At the r2SCAN meta-GGA level, Ba2SeS5 in C2 (remark: doubtful: the cell and its end members may not have kept one structure) shows an excess enthalpy over a mechanical mixture of Aea2 BaS3 and Aea2 BaSe3 of -4.332 meV atom⁻¹.